First-principles data

Within r²SCAN, the neutral V_Sn defect (site 3 of 3) in monoclinic Sn3Ge7Si6 in Cm (32 atoms per supercell) is found to have a mean outward shift of the defect site's first shell of neighbours of -0.754 Å and a largest shift of a host atom of 2.653 Å.
A (11-20) slab of rhombohedral RbScTe2 in R-3m (4.3 Å thick) was studied in HISS (remark: doubtful: it includes the strain energy of another functional's geometry), where its surface energy equals 0.2 J/m².
Within BEEF-vdW, MnAu2Ga in Fm-3m is found to have a density of states within about 0.4 eV of the Fermi level of 0.430 states/eV per atom, a spin polarisation near the Fermi level of -21.49 % and a largest spin moment on one atom of 4.007 μB.
When GeO2 (amorphous) is measured, the refractive index is 1.608 (at 589 nm, 293 K). Within r²SCAN, beta-cristobalite-type GeO2 in I-42d is found to have an onset of strong absorption (10 per μm) of 5.226 eV, a reflectance at 589 nm of 6.167 %, a refractive index at 589 nm of 1.661 and an extinction coefficient at 589 nm of 0.000.
monoclinic HfTiV2O8 in Pm was studied in r²SCAN, where its mean distance from Ti to its 5 nearest neighbours equals 1.899 Å and its mean distance from Hf to its 5 nearest neighbours equals 2.001 Å.
Within r²SCAN, a thin film exposing the (100) face of MnCoSn4 (approximately 10 Å thick, with Pb on the outermost Sn sites) is found to have a net magnetic moment of 0.7 μB per atom.
Within LDA, the (110) surface of MgTaIrZn in F-43m (17.7 Å film) (remark: doubtful: it includes the strain energy of another functional's geometry) is found to have a surface energy of 2.0 J/m².
Within GGA-PBEsol, orthorhombic Pd3Cu2In in Cmmm is found to have a density of states within about 0.4 eV of the Fermi level of 0.294 states/eV per atom, a shear modulus (Hill average) of 53.42 GPa, a Young's modulus (Hill average) of 145.0 GPa, a Poisson's ratio (Hill average) of 0.357, a longitudinal speed of sound in a polycrystal of 4.701 km/s and a transverse speed of sound in a polycrystal of 2.216 km/s.
A (1 1 0) slab of tetragonal CrPd8 in I4/mmm (11.6 Å thick) was studied in SOGGA (remark: not the ground state), where its net magnetic moment equals 0.3 μB per atom.
The neutral Ge_Si defect (site 1 of 6) in monoclinic GeSi5 in C2 (48-atom supercell, Ge-rich conditions) was studied in r²SCAN, where its formation energy equals 0.0 eV.
The neutral V_Pd defect (site 3 of 3) in orthorhombic Pd5Cu3 in Cmmm (32-atom supercell, Pd-rich conditions) was studied in GGA-PBEsol, where its formation energy equals 1.5 eV.
Within GGA-PBEsol, tetragonal Ba2Au3Sn4As in P-4m2 is found to have a density of states within about 0.4 eV of the Fermi level of 0.387 states/eV per atom.
Within MVS, tetragonal Zr4RuPd in P4/mmm is found to have a density of states within about 0.4 eV of the Fermi level of 0.736 states/eV per atom.
La2BiSbO4Te2 in Amm2 was studied in r²SCAN, where its volume equals 21 Å³ per atom.
Within r²SCAN, a (10-10) slab of hexagonal Sr2Mg6Zn3 in P-62m (7.4 Å thick) is found to have a density of states within about 0.2 eV of the Fermi level of 0.786 states/eV per atom.
Within GGA-PBEsol, Ca4Au2Ge in R-3m is found to have a density of states within about 0.2 eV of the Fermi level of 0.329 states/eV per atom.
Within HSE06, the Eu_Ba defect in cubic BaFeO3 in Pm-3m (1 in every 7 substituted) (remark: doubtful: it includes the strain energy of another functional's geometry) is found to have a substitution energy of -1.8 eV.
monoclinic La2Fe2Al2C in C2/m was studied in HISS+SOC, where its theoretical band gap equals 0.0 eV.
Within HSE06, the neutral C_i defect in tetragonal MgSc2Ge2 in P4/mbm (30-atom supercell, referenced to the pure elements) (remark: doubtful: it includes the strain energy of another functional's geometry) is found to have a formation energy of 0.4 eV.
Experiment gives Al0.25Ga0.75N (alloy, amorphous) an optical gap of 4.1 eV (film, from transmission cutoff near 300 nm, UV-visible transmission). Within HSEsol+SOC, a (11-20) slab of rhombohedral Ga3AlN4 in R3m (4.7 Å thick) is found to have a theoretical band gap of 2.5 eV.
A nanosheet of orthorhombic SnGeTe2 in Pmc2_1 (1L) was studied in LDA (remark: doubtful), where its ionization potential equals 4.3 eV.
The neutral V_Sb defect (site 2 of 2) in orthorhombic In2PSb in Ima2 (32 atoms per supercell) was studied in r²SCAN, where its mean outward shift of the defect site's first shell of neighbours equals -0.251 Å and its largest shift of a host atom equals 0.977 Å.
Within rVV10, W substituting for Bi in Sc2BiS in R-3m (1 in 7) is found to have a density of states within about 0.4 eV of the Fermi level of 0.651 states/eV per atom.
Within GGA-PBEsol, orthorhombic NiPtPd4Tl2 in Cmmm is found to have a net magnetic moment of 0.1 μB per atom.
Within GGA-PBEsol, a (11-20) slab of rhombohedral Pt3Ag in R-3m (4.1 Å thick) is found to have a density of states within about 0.2 eV of the Fermi level of 1.796 states/eV per atom.
Within rev-vdW-DF2, a (1 1 0) slab of orthorhombic IrCuAl2 in Cmme (8.6 Å thick) is found to have a density of states within about 0.2 eV of the Fermi level of 0.379 states/eV per atom.
Within HSE06, the neutral C_i defect in tetragonal Ti6Ga2C in P4/mmm (36 atoms per supercell) is found to have a density of states within about 0.4 eV of the Fermi level of 0.578 states/eV per atom.
The (100) surface of CsCdInP2 in C2/m (20.5 Å film) was studied in r²SCAN+SOC, where its electron affinity equals 2.7 eV.
Within HSE03+SOC, a thin film exposing the (10-10) face of Nb2Co3Sn (around 9 Å in thickness, indices relative to the ordered structure's axes) is found to have a theoretical band gap of 0.0 eV.
Within SevenNet-0 (machine-learned potential), La substituting for Y in Y3BiO6 in R-3 (1 in 12) is found to have a substitution energy of 0.2 eV.
Within r²SCAN, Ir3S8 in R-3 is found to have a lattice constant a of 7.987 Å and a lattice constant c of 9.969 Å.
Within TM, the Sn_As defect in orthorhombic Ga4P2AsSb in P222_1 (1 in every 4 substituted) (remark: doubtful) is found to have a net spin moment of the cell of 0.252 μB and a largest spin moment on one atom of 0.056 μB.